{"compound": "monoclinic Be3Cd2STe4", "space_group": "Cm", "method": "DFT-HSE06", "E_form [eV atom⁻¹]": -0.53}